Computed values

The etch step (*O)3Si(OH) + HF(g) + NH3(g) → (*O)2SiF(OH) + *OH + NH3(g) (HF breaking the Si-O back bond, with NH3 as the proton's relay) on a-SiO2 (1.4 free OH nm⁻²) (at the Si that starts bonded to O at 1.62, O at 1.63, O at 1.65 and O at 1.66 Å, whose 1.66 Å bond breaks, 1.45 nm² cell) was studied in r²SCAN+rVV10 (remark: this method missed its lab check on barriers; a higher saddle may lie on the way; one patch of a glass that a learned potential made; one site of one small amorphous model; the saddle covers only a later part of the step; the saddle covers only part of the step; the saddle may be that of another motion; the surface is metastable, as it has a lower form), where its reverse barrier (from the adsorbed products) equals 1.25 eV.
A Si dangling bond (backed by two Si and one Ge, a centre of the Pb family) near the interface of SiO2 on strained Si0.5Ge0.5(001), lattice-matched in-plane to Si (0.9 Å into the Si0.5Ge0.5 from interface 1, total charge 0, reaction: Si• + HF → Si-F + H) was studied in HISS (remark: one path at one site in one model; the released atom ends up bonded, not free; an end point may not be fully relaxed; more than one step, with one saddle converged; the path dips below its end; not checked against measurements), where its reverse barrier equals 1.51 eV.
The etch step (*N)2SiF2 + HCl(g) → (*N)SiClF2 + *NH (HCl breaking the Si-N back bond; once the site has reacted with 1 HF) on NH2/NH-terminated β-Si3N4(10-10) (4.5 NH2/nm², 4.5 NH/nm²) (1.32 nm² cell) was studied in RPBE//r²SCAN+rVV10 (remark: r2SCAN+rVV10 missed its lab check on barriers; a higher saddle may lie on the way; the saddle covers only a later part of the step; the saddle covers only part of the step), where its reverse barrier equals 1.43 eV.
oxygen vacancy near the a-Al2O3/a-SiO2 interface (0.9 Å into the amorphous SiO2 from interface 1, total charge 0, reaction: Si-Si + a free H atom → Si• + H-Si, or a bridge of H) was studied in r²SCAN (remark: one path at one site in one model; not checked against measurements), where its reverse barrier equals 0.39 eV.
Within HSE06-D3(BJ)//r²SCAN+rVV10, the etch step *Ti + *OH + HI(g) → *Ti-I + H2O(g) (HI turning OH into H2O) on hydroxylated anatase TiO2(001) with 4.7 μ1-OH per nm² (1.28 nm² cell) (remark: not checked against measurements; a barrierless path may exist; a higher saddle may lie on the way; the saddle covers only a later part of the step; the saddle covers only part of the step; the saddle may be that of another motion) is found to have a reverse barrier (from the adsorbed products) of 0.36 eV.
a Si dangling bond (Si₂O back-bonds) near the interface of SiO2 with Si0.75Ge0.25(001) strained to the Si lattice (0.7 Å into the Si0.75Ge0.25 from interface 2, total charge +1, reaction: Si-H → bare Si + H on a nearby anion) was studied in r²SCAN (remark: one path at one site in one model; the end is hardly a minimum; the same calculation in HSE06 missed its lab check), where its reverse barrier equals 0.00 eV.
The etch step (*Ge)2(*GeH)Ge(OH) + HCl(g) → (*Ge)(*GeH)GeCl(OH) + *GeH (HCl breaking the Ge-Ge back bond) on Ge(100)-(2×1) fully covered by OH–Ge–Ge–H dimers, all oriented the same way within the row (at the Ge that starts bonded to O at 1.80, Ge at 2.44, Ge at 2.45 and Ge at 2.52 Å, whose 2.45 Å bond breaks, 1.28 nm² cell) was studied in r²SCAN+rVV10 (remark: this method missed its lab check on barriers; a higher saddle may lie on the way; a lower path may exist; the saddle covers only a later part of the step; the saddle covers only part of the step), where its reverse barrier equals 1.60 eV.
a near-interface O vacancy in polar-face SiO2/4H-SiC interface model 3 (0.6 Å into the amorphous SiO2 from interface 2, the C face, (000-1), of 4H-SiC against SiO2, total charge +1, reaction: among the atoms of Si-H-C, a step that breaks C-H and Si-H and forms C-Si and O-H) was studied in r²SCAN (remark: one path at one site in one model; a more direct path may be much lower; the products have a lower arrangement; not checked against measurements), where its reverse barrier equals 1.02 eV.
Within rev-vdW-DF2//r²SCAN+rVV10, the reaction SiH2Cl* → SiHCl* + H* (decomposition of an adsorbed fragment; the group's H moves to a surface Si atom that is two bonds from its site) at the two atoms of one dimer (Si-SiH2Cl and Si-Cl) on otherwise clean Si(001)-2×1, strained by +1.5% in its plane (2.44 nm² cell) (remark: r2SCAN+rVV10 missed its lab check on barriers; a bare dimer is flat rather than buckled in some state; a ligand bridges two atoms, which the equation doesn't show; a spin crossing wasn't calculated; a state may be no true minimum; its electronic state is in doubt; on this stretched face a flat dimer may be lower; the reference surface relaxed to a lower form) is found to have a reverse barrier of 0.76 eV.
Within RPBE//r²SCAN+rVV10, the etch step (*Si)GeF3 + HF(g) + H2O(g) → *SiH + GeF4(g) + H2O(g) (HF breaking the last Ge-Si back bond, with H2O as the proton's relay; once the site has reacted with 2 HF) on (100) surface of Si0.5Ge0.5 in the 2×1 reconstruction with one H at each end of every dimer (at the Ge that starts bonded to F at 1.73, F at 1.75, F at 1.75 and Si at 2.39 Å, whose 2.39 Å bond breaks, 1.22 nm² cell) (remark: r2SCAN+rVV10 missed its lab check on barriers; a lower path may exist; may include the relief of strain in an etched pit; one random arrangement of the alloy) is found to have a reverse barrier (from the adsorbed products) of 2.49 eV.
The etch step (*C)SiH3 + H(g) → *C• + SiH4(g) (H• breaking the last Si-C back bond, from the Si side; once the site has reacted with 2 H2) on 4H-SiC(0001) surface with each topmost Si atom terminated by one H atom (0.98 nm² cell) was studied in HSE06-D3(BJ)//r²SCAN+rVV10 with a ωB97M-V cluster correction (remark: r2SCAN+rVV10 missed its lab check on barriers; a lower path may exist; may include the relief of strain in an etched pit; on the hexagonally stacked one of this polytype's two terraces; semilocal DFT tends to lower or remove radicals' barriers), where its reverse barrier (from the adsorbed products) equals 2.45 eV.
The etch step *Al + *NH + HF(g) + HF(g) → *Al-F + *NH-H + HF(g) (HF splitting its H-F bond over Al and NH, with a second HF as the proton's relay) on AlN(10-10) surface with one NH2 on every surface Al atom and one H on every surface N atom (0.93 nm² cell) was studied in RPBE//r²SCAN+rVV10 (remark: not checked against measurements; a higher saddle may lie on the way; other bonds change too; the saddle covers only a later part of the step; the saddle covers only part of the step), where its reverse barrier (from the adsorbed products) equals -0.01 eV.
The ligand transfer F* + BCl3 → Cl* + BFCl2, which hands Cl to a top Ga atom (originally bonded to 5 F; already with 2 Cl in place of as many F) on 5-fold site on the GaF3(01-12) surface (2.01 nm² cell) was studied in RPBE//r²SCAN+rVV10 (remark: r2SCAN+rVV10 missed its lab check on barriers; a higher saddle may lie on the way; other bonds change too; the saddle covers only part of the step), where its reverse barrier (from the adsorbed products) equals 0.96 eV.
Within r²SCAN+rVV10, the etch step *ZrBr2 + HBr(g) → *ZrBr2-Br + H (on 1 O), where Br is shared with Zr (HBr splitting its H-Br bond; once the site has reacted with 2 HBr) on bare monoclinic ZrO2(001) (1.07 nm² cell) (remark: not checked against measurements; a barrierless path may exist; the molecule first splits at other atoms; the product isn't quite the equation's; the saddle may be that of another motion; the surface is metastable, as it has a lower form) is found to have a reverse barrier (from an intermediate) of 0.32 eV.
an unsaturated Ge bond with Ge_2Si back-bonds near the SiO2/Si0.25Ge0.75(001) interface, Si0.25Ge0.75 being strain-free (0.5 Å into the Si0.25Ge0.75 from interface 2, total charge +1, reaction: Ge-H → bare Ge + H in a nearby bond) was studied in r²SCAN (remark: one path at one site in one model; the products have a lower arrangement; the same calculation in HSE06 missed its lab check), where its reverse barrier equals 0.67 eV.
an As dangling bond (backed by two Ga and one In) near the interface of Al2O3 on In0.5Ga0.5As(110) (1.0 Å into the In0.5Ga0.5As from interface 1, the upper (110) face of In0.5Ga0.5As against Al2O3, total charge 0, reaction: among the atoms of As• + HF, a step that breaks As-H and forms As-H) was studied in LC-ωPBE (remark: one path at one site in one model; a more direct path may be much lower; not checked against measurements), where its reverse barrier equals 2.48 eV.
Within r²SCAN, an intact Si-O bond near the interface of HfO2/SiO2 on Si(110) (1.0 Å into the amorphous SiO2 from interface 1, the upper (110) face of Si against SiO2, total charge 0, reaction: among the atoms of Si-O + H2, a step that breaks H-H and forms O-H and Si-H) (remark: one path at one site in one model; a more direct path may be much lower; may include a change elsewhere in the stack; not checked against measurements) is found to have a reverse barrier of 0.39 eV.
The ligand transfer F* + Sn(acac)2 → acac* + SnF(acac), which hands acac to a top Al atom (originally bonded to 2 O and 2 F) on a-Al2O3 with an areal fluorine density of 7.2×10¹⁴ cm⁻² (1.11 nm² cell) was studied in rev-vdW-DF2//r²SCAN+rVV10 (remark: r2SCAN+rVV10 missed its lab check on barriers; a higher saddle may lie on the way; one patch of a glass that a learned potential made; the surface is metastable, as it has a lower form), where its reverse barrier (from an intermediate) equals 0.75 eV.
Within HSE06-D3(BJ)//r²SCAN+rVV10, the reaction O-H* + SiCl4 → O-SiCl3* + HCl (first ligand exchange) on hydroxylated bixbyite In2O3 (111) bearing 3.4 bridging OH/nm² (1.78 nm² cell) (remark: r2SCAN+rVV10 missed its lab check on barriers; a barrierless path may exist; a higher saddle may lie on the way; the saddle covers only a later part of the step; the saddle covers only part of the step) is found to have a reverse barrier (from the adsorbed products) of 0.01 eV.
The ligand transfer F* + B(CH3)3 → CH3* + BF(CH3)2, which hands CH3 to a top La atom (originally bonded to 9 F) on LaF3(0001) slab (1.33 nm² cell) was studied in ωB97M-V//r²SCAN+rVV10 (remark: r2SCAN+rVV10 missed its lab check on barriers; a higher saddle may lie on the way; a lower path may exist; the barrier may be largely the molecule's release from another site; the saddle covers only a later part of the step; the saddle covers only part of the step), where its reverse barrier (from the adsorbed products) equals 0.41 eV.
Within ωB97M-V//r²SCAN+rVV10, the reaction Ga(C2H5)3(g) → Ga(C2H5)2* + C2H5* (dissociative adsorption) at two atoms of one trimer (bare As and bare As) on clean InAs(111)B(2×2) slab (1.92 nm² cell) (remark: r2SCAN+rVV10 missed its lab check on barriers; other bonds change too) is found to have a reverse barrier of 0.89 eV.
Within RPBE//r²SCAN+rVV10, the reaction Ta(NMe2)5 → Ta(NMe2)4* + NMe2* (dissociative adsorption) on clean Pt(111) (1.07 nm² cell) (remark: r2SCAN+rVV10 missed its lab check on barriers; a higher saddle may lie on the way; crowded by its periodic images; its electronic state is in doubt; the saddle covers only a later part of the step; the saddle covers only part of the step; the saddle may be that of another motion) is found to have a reverse barrier (largest rise from a minimum to a saddle) of 0.51 eV.
O-vacancy defect near the interface between GeO2 and Ge(001) (0.6 Å into the amorphous GeO2 from interface 1, total charge 0, reaction: among the atoms of Ge-Ge + NH3, a step that breaks N-H and forms Ge-H) was studied in r²SCAN+rVV10 (remark: one path at one site in one model; a more direct path may be much lower; an end point may not be fully relaxed; not checked against measurements), where its reverse barrier equals 0.34 eV.
The reaction SiH4(g) + NH2* → NH(SiH3)* + H2(g) (exchange with a surface group; the molecule's Si atom gives one of its own H atoms to the leaving group, and takes the surface's) at a surface Ga atom on GaN (10-10) surface, otherwise clean (a neighbouring N bears H, 1.32 nm² cell) was studied in rev-vdW-DF2//r²SCAN+rVV10 (remark: not checked against measurements; a higher saddle may lie on the way; other bonds change too; the reference surface relaxed to a lower form; the saddle covers only a later part of the step; the saddle covers only part of the step; the surface rearranged as it relaxed), where its reverse barrier (from the adsorbed products) equals 1.73 eV.
Within HSE06, regular Zr-O bonding site near the all-amorphous interface of ZrO2 on Al2O3 (1.3 Å into the amorphous ZrO2 from interface 1, total charge 0, reaction: Zr-O + H2 → Zr-H + H-O) (remark: one path at one site in one model; an end point may not be fully relaxed; more than one step, with one saddle converged; the path dips below its end; not checked against measurements) is found to have a reverse barrier of 0.87 eV.
The etch step SOCl2(g) → Cl (on 4 Sr) + SOCl (on 1 O and 3 Sr), with the surface's Ti-O, Sr-O, Sr-O and Sr-O parted (SOCl2 breaking its S-Cl bond) on clean tetragonal SrTiO3(001) with SrO as the outermost layer (1.21 nm² cell) was studied in HSE06-D3(BJ)//r²SCAN+rVV10 (remark: not checked against measurements; a higher saddle may lie on the way; a lower path may exist; the path starts from an adduct; the saddle covers only a later part of the step; the saddle covers only part of the step; the saddle may be that of another motion), where its reverse barrier equals 0.98 eV.